DFT results

| crystal | space group | system | functional | volumetric strain [%] |
|---|---|---|---|---|
| Sr2HfZrO6 | P4/mmm | under 8 GPa pressure | PBEsol | -4.190 |